## GaAl4BP6 [Cm], +3% uniaxial strain along [010]
MACE-MPA-0 (machine-learned potential) results
V/N: 20 Å³/atom

## CuIr$_7$ [Fm-3m], -1% (001) biaxial strain
r2SCAN results
V/N: 14 Å³/atom